First-principles data

Within PBEsol, the perovskite phase of CaTiO3 ((001) film at +3% biaxial strain, space group Pmn21) (remark: not checked against measurements) is found to have a lowest zone-centre optical mode frequency (20-atom cell, LO–TO splitting neglected) of 114 cm^-1 and a frequency of the hardest optical Γ mode in the 20-atom cell with no LO-TO correction of 787 cm^-1.

Within r²SCAN-D4/SMD//B3LYP-D4, hydrolysis of SiF3–OSiH3 (a cluster mimicking SiO2) at the Si–O bond promoted by NH3(aq) (associative pathway, 3 additional explicit waters, etchant concentration 1 mol/L) (remark: this method missed its lab check; the change with temperature is unreliable) is found to have a log10 of the Eyring rate constant per bond (s⁻¹) at 80 °C and 1 M etchant of 5.8.

an interstitial O at the 180° domain wall on (010) in polar orthorhombic (Pca21) HfO2 (same tetragonal distortion in both domains, no polar-layer offset, q = -2, defect at nonpolar parent coordinates (0, 0, 0.5), 53 Å² of DW per defect) was studied in HSE06 on r²SCAN+rVV10 geometries (remark: not checked against measurements; the defect partly reverses its neighbours; the defect changes its form as the wall passes; a layer can be half reversed, so the wall's places are only nominal; the extra O can hold its layer partly reversed; the wall slides freely from some places; uncorrected for its images' field, which can attract the wall), where its Eb to the domain wall (positive if attractive) equals 0.154 eV.

The V_O defect in alpha-quartz silica (P3221, #154) (total magnetization (μB): 1 for q = +1, 0 for q = 0, metastable minimum for q = +1) was studied in DD-r²SCAN (remark: one charge is never the lowest (negative U)), where its transition level ε(+1/0) measured from the VBM equals 3.28 eV and its transition level ε(+1/0) measured down from the CBM equals 7.30 eV.